First-principles data

According to r2SCAN, a neutral Ga interstitial in In3GaTe2Se2 (P3m1) (32-atom cell) has a calculated widest gap in the density of states around E_F of 0.869 eV and a calculated highest occupied to lowest unoccupied eigenvalue gap of 0.000 eV.